First-principles data

FeCoNi (Imm2), (010) surface, 8.7 Å film | DFT-LDA | average nearest-neighbor distance ⟨d_NN⟩ 2.394 angstrom | extent of the slab's atomic coordinates along the surface normal 6.941 angstrom | shortest nearest-neighbor distance 2.390 angstrom